When NaScSe2 (P3m1) is calculated with r²SCAN+rVV10 (remark: without LO-TO splitting), the ω_max(Γ) is 288 cm-1.
We ran Boltzmann equation in PET-MAD, on a structure that the potential relaxed and DFT didn't on CuBe2BS4 (I-42m) (temperature: 300) and found that its off-diagonal fraction κ_OD/κ_L at room temperature (phonon Boltzmann transport, MLFF) is 1 %, its 4ph share of the total scattering rate of heat-carrying phonons at room temperature (phonon BTE with an ML potential) is 8 % and its phonon mean free path at which the normalized cumulative κ_L reaches 0.5 (BTE with an MLFF, T = 300 K) is 167.1 nm.
When LiGaSi2N4 (Pc) is calculated with r2SCAN meta-GGA, the m_h* along the heaviest direction is 4.20 m_0, the splitting between the top two valence bands at the VBM is 0.01 eV, the smallest vertical gap to the next band up among states near the conduction band edge is 1.29 eV, the minimum splitting between the top two valence bands near the VBM is 0.00 eV, the splitting between the spin-up and spin-down conduction band minima is 0.00 eV and the energy separation between the VBM and the opposite-spin valence band edge is 0.00 eV.
When Tl4ICl3 (Im-3m) is calculated with HSE06 hybrid DFT, the calculated electronic band gap is 2.25 eV.
When Na3NbS4 (I-43m) is calculated with HSE06 hybrid DFT, the calculated minimum direct band gap is 2.70 eV.
We ran r2SCAN meta-GGA on zinc-blende CoO (F-43m) and found that its average electron effective mass is 0.44 m_0.
When β-GaO(OH) (Pmn21) is calculated with r2SCAN meta-GGA, the clamped-ion dielectric permittivity ε(∞) is 3.64, the min. optical phonon freq. (Γ point) is 158 cm-1, the highest optical phonon frequency for q → 0 including the nonanalytic term is 2968 cm-1 and the average polar-mode frequency ⟨ω⟩ is 312 cm-1.
We ran r2SCAN meta-GGA on LuRhPtSn (F-43m) and found that its net spin moment is 0.00 Bohr magnetons per atom.
When Zn2MoO4(TeO3) (P21) is calculated with r2SCAN meta-GGA, the E_f is -1.69 eV per atom.
Experiment gives HgS (P3221) a band gap of 2.1 eV (red form). When cinnabar (HgS) (P3221) is calculated with HSE06+D3, the calculated electronic band gap is 2.15 eV.
We ran PBEsol, quasi-harmonic to first order on Sc3SnB (Pm-3m) and found that its PBEsol coefficient of linear thermal expansion (CLTE) at room temperature, averaged over the three axes is 9.1 ×10⁻⁶ K⁻¹, its PBEsol mean coefficient of linear thermal expansion (CLTE) between 300 and 1000 K is 9.9 ×10⁻⁶ K⁻¹, its mode-averaged Grüneisen parameter at room temperature calculated with the PBEsol functional is 1.28 and its (∂P/∂T)_V at room temperature from PBEsol is 2.37 MPa/K.
We ran HSE06 hybrid DFT on Rb2TlAsF6 (Fm-3m) and found that its calculated minimum direct band gap is 3.42 eV.
When BaNbO2N (Pmc2_1) is calculated with a calculation of effective masses (r²SCAN on HSE06's structure, without spin-orbit coupling), the mean hole effective mass m_h* is 1.28 m_0, the electron density-of-states effective mass is 1.24 m_0, the m*_e along the lightest axis is 0.71 m_0, the electron effective mass in the heaviest direction is 2.90 m_0, the splitting between the lowest and next conduction bands at the conduction band minimum is 0.34 eV and the DOS effective mass m_d* for holes is 4.17 m_0.
We ran r2SCAN meta-GGA on Ni2ZnGe (Fm-3m) and found that its net spin moment is 0.00 Bohr magnetons per atom.
We ran time-dependent LDA on CoRuS4 (P2_1/c) and found that its TDDFT principal electron energy-loss peak position is 24.4 eV.
We ran DD-r²SCANH with spin-orbit coupling on KPb(CO3)F (P-6m2) and found that its calculated electronic band gap is 5.49 eV.